Task: estimate the HSE06 hybrid DFT result for a vacancy of Zn in InGaZnO4 in P2/m (Ga and Zn ordered in rows, charge +1, spin 1/2, about C1 symmetry, nucleus: In with 6 O at 2.15 to 2.25 Å, 3.97 Å from the atom with the most spin) (remark: the state is in doubt).
Answer: ¹¹⁵In nuclear quadrupole coupling constant 171 MHz, quadrupole asymmetry parameter 0.65 and net unpaired spin inside the atomic Voronoi polyhedron 0.000 electrons

Q: What does DD-PBE0 on HSE06 geometries give for a substitutional Co impurity at the In site in bixbyite In$_2$O$_3$ in Ia-3, no. 206 (charge 0, spin 2, on the In site with 6 O at a mean 2.18 Å, about S6 symmetry, nucleus: In with 6 O at 2.13 to 2.23 Å, 3.31 Å from the atom with the most spin, mean of 6 alike)?
A: The ¹¹⁵In nuclear quadrupole coupling constant is 115 MHz and the net unpaired spin inside the atomic Voronoi polyhedron is 0.001 electrons.